We ran PBEsol on the A step (close-packed, with a square microfacet) on the (111) surface of NiSi2 (fluorite structure, unreconstructed, terrace ending in a whole Si-Ni-Si layer, one layer high, from the vicinal (223) surface with terraces 15.4 Å wide, second lowest-energy edge termination in PBEsol at midway chemical potentials, whose least coordinated atom is Si with 5 neighbours, with 1 more Si atom per period than the crystal and its terraces would have) (remark: the same calculation in r2SCAN+rVV10 missed its lab check) and found that its ledge energy per edge period with μ at the mean of its pure-element bounds is 941 meV, its formation energy per unit length of step edge (chemical potentials centered between the pure-element bounds) is 246.8 meV/Å, its step formation energy per period in the Ni-rich limit (μ_Ni of pure Ni) is 1279 meV and its step formation energy per period in the Si-rich limit (μ_Si of pure Si) is 603 meV. When the [011]-oriented step edge on the aluminum-terminated (100) face of NiAl intermetallic in No. 221 (step of single-layer height, not reconstructed, (6 -1 1) vicinal model, terrace width = 12.2 Å, energetically preferred edge termination (PBEsol, midpoint chemical potentials), lowest edge coordination number 7 at Al, step excess ΔN_Al = −1 per period with respect to bulk and terraces) is calculated with r2SCAN+rVV10 on rescaled PBEsol geometries (remark: this method missed its lab check), the ledge energy per edge period with μ at the mean of its pure-element bounds is 440 meV, the formation energy per unit length of step edge (chemical potentials centered between the pure-element bounds) is 109.0 meV/Å, the step formation energy per period in the Ni-rich limit (μ_Ni of pure Ni) is -248 meV and the step formation energy per period in the Al-rich limit (μ_Al of pure Al) is 1129 meV. We ran PBEsol on the step running along the [1-10] direction on the (110) facet of RuAl intermetallic in No. 221 (single-height unreconstructed steps separated by 14.9 Å terraces on (5 5 -1), edge termination ranked second in stability by PBEsol at the centre of the chemical potential window, lowest coordination number 7 on Ru, 0.5 Al atoms missing per period with respect to bulk and terraces) (remark: the same calculation in r2SCAN+rVV10 missed its lab check) and found that its ledge energy per edge period with μ at the mean of its pure-element bounds is 1620 meV, its formation energy per unit length of step edge (chemical potentials centered between the pure-element bounds) is 384.8 meV/Å, its step formation energy per period in the Ru-rich limit (μ_Ru of pure Ru) is 1313 meV and its step formation energy per period in the Al-rich limit (μ_Al of pure Al) is 1927 meV. We ran PBEsol on the step running along the [011] direction on the (100) facet of Ir in No. 225 (non-reconstructed (7 -1 1) vicinal slab, 1 ML step height, 9.5 Å terrace width) (remark: the same calculation in r2SCAN+rVV10 missed its lab check) and found that its formation energy per step-edge period is 207 meV and its step energy per unit length is 76.2 meV/Å.